Formula	Symmetry	Case	Method	Result
copper tin tantalum telluride (Cu₂SnTaTe₅)	P6₃mc, no. 186	-	r2SCAN+rVV10	formation energy -0.17 eV/atom
AsS₅YZr	P2₁, no. 4	-	r2SCAN+rVV10	volume 20.3 Å³/atom
Ca₂CdMg₃NiS₇	R3m, no. 160	-	r²SCAN	formation energy -1.54 eV/atom
Li3MnN2	Ibam	double counting: following, bands: r2scan, kelvin: 600	r2SCAN+DMFT at 600 K, paramagnetic	paramagnet's gap by DMFT 0.0 eV; lasting local moment by DMFT 1.82 μB; instantaneous local moment by DMFT 2.51 μB
copper scandium oxide (Cu₃ScO₃)	P222₁, no. 17	-	r²SCAN	theoretical least direct gap 0.69 eV
GdCu3O3	Pnna	-	r²SCAN	volume 13.8 Å³/atom
Fe-Ni-Pt compound Fe₉Ni₂Pt₅	P4/mmm, no. 123	(211) surface plane	r²SCAN	surface energy 2.18 J/m2
As₂Rb₆S₄Se₃Te	P2₁/m, no. 11	start: r²SCAN	GW (G0W0 from r2SCAN)	theoretical band gap 3.69 eV